Calculated properties

- single-silanol-terminated (101) surface of α-cristobalite SiO2 with a hydroxyl density of 4.9 nm⁻², etch step (*NH)Si(CH3)3 + HF(g) → *NH2 + SiF(CH3)3(g) (HF breaking the last Si-N back bond), supercell cross-section 1.63 nm²: RPBE//r2SCAN+rVV10 (remark: r2SCAN+rVV10 missed its lab check on barriers; a higher saddle may lie on the way; the saddle covers only a later part of the step) activation barrier (from the adsorbed state) 0.62 eV, transition-state energy (relative to the separated reactants) 0.21 eV, overall barrier (largest rise from any state to a later one, desorption included) 0.62 eV